First-principles data

| Crystal | Symmetry | System | Functional | Remark | Result |
|---|---|---|---|---|---|
| a-Al$_2$O$_3$ with a surface OH coverage of 7.2 per nm² | - | reaction O-H* + AlMe3 → O-AlMe2* + CH4 (AlMe3 = trimethylaluminium) at a full inhibitor layer of bis(dimethylamino)dimethylsilane (bound by SiMe2(NMe2)2 + H* → SiC4H12N* + C2H7N; 1.8 per nm²), less one molecule per cell,, A = 1.11 nm², P = 10 Pa | transition-state theory on optB88-vdW//r2SCAN+rVV10 | not checked against measurements; one patch of a glass that a learned potential made; the slab has a lower form; with estimated vibrations | common logarithm of the net per-site reaction rate in s⁻¹ at 150 °C, competition from other reactions ignored 3.6; common logarithm of the net per-site reaction rate in s⁻¹ at 250 °C, competition from other reactions ignored 4.4; common logarithm of the net per-site reaction rate in s⁻¹ at 350 °C, competition from other reactions ignored 4.4 |
| Cu2O | Pn-3m | Fe on Cu's site, with the pure elements as reservoirs | HSE06 | a hybrid suits this metal reservoir poorly; not checked against measurements | formation energy (E$_F$ = E$_g$/2) -0.17 eV; preferred defect charge q with the electron chemical potential at mid-gap 0.00 e; defect formation energy ΔH$_D$,q (q = +1, E$_F$ = E$_V$) -1.16 eV; defect formation energy ΔH$_D$,q (q = 0, E$_F$ = E$_V$) -0.17 eV |
| dissociation of adsorbed HF into adsorbed F and H atoms on the Si-terminated (021) surface of C49-TiSi$_2$ (lattice constants a < c < b) | - | - | rev-vdW-DF2 | not checked against measurements | surface reaction energy ΔE, each adsorbate in its own cell -1.50 eV |
| gas-phase reaction Si(CH3)2(N(CH3)2)2 + SiH(OSiH3)3 → Si(CH3)2(N(CH3)2)(Si(OSiH3)3) + HN(CH3)2 | - | second reactant: a molecular model of a hydride; surface modeled: silica | PBE0-D3(BJ)//ωB97X-D3(BJ) | not checked against measurements | activation enthalpy ΔH‡ at 298 K for the singlet pathway from isolated reactants 174.6 kJ mol⁻¹ |